First-principles data

crystal & symmetry & case & theory & remark & result & expt. \\
\hline
Cu1 Ni4 Pt3 & I4/mmm & pressure: 15 GPa & PBEsol+DMFT & - & largest lasting moment of a d shell in the paramagnet 0.266 μB; largest instantaneous moment of a d shell 1.040 μB; mass enhancement of the quasiparticles 1.615 & - \\
C$_8$H$_8$BrNO$_2$ & P2$_1$ & pressure: 1 GPa & r2SCAN+D3(BJ) & - & longest distance from N to its first shell of neighbours 1.012 Å & - \\
C3H9ClSn & P21/m & - & CAM-B3LYP & - & theoretical smallest direct gap 8.977 eV & - \\
Cd1 Pb1 Se4 Zn1 & I$\bar{4}$ & - & DFT (r2SCAN) & - & formation energy -0.5 eV per atom & - \\
ordered Ge$_{0.8}$Si$_{0.2}$C & R3m & pressure: 8 GPa & DFT (LDA) & - & theoretical band gap 0.0 eV & - \\
Co3 Ge1 Ru1 Si3 & R3 & - & DFT (r2SCAN) & - & density of states within about 0.2 eV of the Fermi level 0.408 states/eV per atom; spin polarisation near the Fermi level -55.60 %; largest spin moment on one atom 0.450 μB & - \\
Mo1 Ru1 & R$\bar{3}$m & - & hybrid DFT (HSE06) & - & theoretical band gap 0.0 eV & Mo0.5Ru0.5 (alloy): band gap = 0 eV (a metal, no gap) \\
Fe3 Mo1 & Pm$\bar{3}$n & in the CrFe$_3$ lattice & MS-B86bl & doubtful & magnetic moment 1.4 μB per atom & - \\
Ac1 Bi1 Cd2 O6 & R3 & -2.4% biaxial strain parallel to (0001) & MACE-MPA-0 (machine-learned potential) & - & volume 16 Å³ per atom & - \\
Fe1 Rh2 Se6 & C2/m & - & PET-OMat-S (machine-learned potential) & - & shear modulus (Hill average) 47.59 GPa; Young's modulus (Hill average) 122.4 GPa; Poisson's ratio (Hill average) 0.285; longitudinal speed of sound in a polycrystal 4.678 km/s; transverse speed of sound in a polycrystal 2.563 km/s; elastic Debye temperature 320.4 K & - \\
Ca1 Fe1 Ir1 P2 & I$\bar{4}$m2 & - & DFT (r2SCAN) & - & elastic constant C33 118.3 GPa; elastic constant C44 91.95 GPa; Poisson's ratio (Hill average) 0.196; longitudinal speed of sound in a polycrystal 5.571 km/s; transverse speed of sound in a polycrystal 3.425 km/s; elastic Debye temperature 455.1 K & - \\
S1 Sn1 & P$\bar{6}$m2 & - & vdW-DF-cx & - & elastic Debye temperature 207.7 K & S1 Sn1 (Pnma): Debye temperature = 198 K (from elastic constants, ultrasonic pulse echo) \\